formula; symmetry; system; method; remark; result
VSn(001) slab; I4/mmm, #139; d_slab = 7.4 Å; r2SCAN; doubtful; density of states N(E) averaged over approximately EF ± 0.2 eV 0.798 states/eV per atom
YCo4Sn2Ge4; I-42m; (001) surface, 8.3 Å film; HSE06; -; density of states N(E) averaged over approximately EF ± 0.2 eV 0.318 states/eV per atom
SrMnSb2(101) slab; P4/nmm, #129; d_slab = 12.2 Å; HSE06; not the ground state; "density of states N(E) averaged over approximately EF ± 0.2 eV 0.164 states/eV per atom; spin polarization ratio near the Fermi energy 65.67 %; largest atomic spin magnetic moment 4.234 Bohr magnetons"
FeCu2Al4; R-3m; (0001) surface, 13.2 Å film; PBEsol; -; "density of states N(E) averaged over approximately EF ± 0.2 eV 0.415 states/eV per atom; spin polarization ratio near the Fermi energy 32.76 %; largest atomic spin magnetic moment 0.692 Bohr magnetons"